Compound, Symmetry, System, Method, Result
WMn3O6, R3, "Ag substitutional on Mn (AgMn) (site 2 of 3), sublattice concentration 1/12", r2SCAN, a 5.283 Å; length of lattice vector c 14.24 Å; average bond length at the dopant site (6 nearest neighbors) 2.402 Å; volumetric strain based on volume per atom 1.480 %
Y3Ag2Al7, R-3m, "Zr substituting for Y (20-fold site), 8.33% Zr", r2SCAN, a 5.523 Å; length of lattice vector c 26.16 Å; average bond length at the dopant site (20 nearest neighbors) 3.413 Å; volumetric strain based on volume per atom -0.808 %
InIrO4, I4_1md, -, r2SCAN, a 6.588 Å; length of lattice vector c 6.546 Å; theoretical density 8.675 g/cm3; average nearest-neighbor distance 1.967 Å; minimum interatomic distance 1.932 Å
PdNi2P, -, "(010) film, about 8 Å thick (on the ordered crystal's own axes)", PBEsol, a 3.447 Å; lattice constant b 6.489 Å; average nearest-neighbor distance 2.252 Å; thickness between the outermost atoms 7.097 Å
BiInNi2O6, R3, "Mg substituting for Bi, 1 in 4", r2SCAN, a 5.275 Å; length of lattice vector c 13.36 Å; average bond length at the dopant site (6 nearest neighbors) 2.150 Å; volumetric strain based on volume per atom -0.679 %
cubic MgO2, -, "Au substitutional on Mg (AuMg), sublattice concentration 1/16", r2SCAN, a 4.872 Å; average bond length at the dopant site (6 nearest neighbors) 2.285 Å; volumetric strain based on volume per atom 2.371 %
NiNbB, P-62m, "Hf substitutional on Nb (HfNb), sublattice concentration 1/9", r2SCAN, a 5.917 Å; length of lattice vector c 3.303 Å; average bond length at the dopant site (11 nearest neighbors) 2.576 Å; volumetric strain based on volume per atom 0.842 %
TiSiC2, P-4m2, -, r2SCAN, a 3.182 Å; length of lattice vector c 9.258 Å
ZnHgSeTe, P-4m2, "Cu substitutional on Zn (CuZn) (next to 4 Te), sublattice concentration 1/8", r2SCAN, a 4.290 Å; length of lattice vector c 12.39 Å; average bond length at the dopant site (4 nearest neighbors) 2.548 Å; volumetric strain based on volume per atom -1.002 %
VBa2O4, I4/mmm, -, r2SCAN, a 4.033 Å; length of lattice vector c 13.05 Å; theoretical density 6.096 g/cm3; average nearest-neighbor distance 2.160 Å; mean Ba–neighbor distance (9 nearest neighbors) 2.791 Å
Bi2Ba4O, P2_1/m, -, r2SCAN, a 7.427 Å; lattice constant b 7.738 Å; length of lattice vector c 10.46 Å
Pt8Co7Fe, C2/m, -, PBEsol, a 8.256 Å; lattice constant b 3.770 Å; length of lattice vector c 13.46 Å